Calculated properties

With LAK with a full core hole on r2SCAN geometries, we obtain for an O atom (neighbours In at 2.15 Å (which has 6 O), In at 2.20 Å (5 O), In at 2.25 Å (6 O), In at 2.28 Å (6 O)) in amorphous In2O3 (defect-free, quenched sample 6, 1 eV broadening, energy scale calibrated to ZnO's measured peak) (remark: not checked against measurements; a learned potential made the glass) a peak cross-section of the O K-edge absorption (1st of 4 peaks) of 1.12 Mb, a peak cross-section of the O K-edge absorption (2nd of 4 peaks) of 0.56 Mb, a peak cross-section of the O K-edge absorption (3rd of 4 peaks) of 0.62 Mb and a peak cross-section of the O K-edge absorption (4th of 4 peaks) of 0.46 Mb.

With r2SCAN with half a core hole, we obtain for an O atom (neighbours Ga at 1.80 Å (which has 4 O), Zn at 1.91 Å (4 O), Zn at 1.92 Å (4 O)) in amorphous gallium-zinc oxide (1:2 Ga:Zn) (defect-free, quenched sample 5, 1 eV broadening, energy scale calibrated to ZnO's measured peak) (remark: not checked against measurements; a learned potential made the glass) a peak cross-section of the O K-edge absorption (1st of 2 peaks) of 0.71 Mb and a peak cross-section of the O K-edge absorption (2nd of 2 peaks) of 1.08 Mb.